Computed values

HSE12s run on BP2Ru3Sc3 (P-62m) finished: calculated bandgap = 0.00 eV
r²SCAN run on Ni4S (P-421c) finished: density of states N(E) averaged over approximately E_F ± 0.2 eV = 0.805 states/eV per atom
r²SCAN run on Sr2AlGeAs (P21/m) finished: calculated bandgap = 0.35 eV
r²SCAN+SOC run on BaGe2Mg2 (I4/mmm) (remark: doubtful: it includes the strain energy of another functional's geometry) finished: E_form = -0.56 eV per atom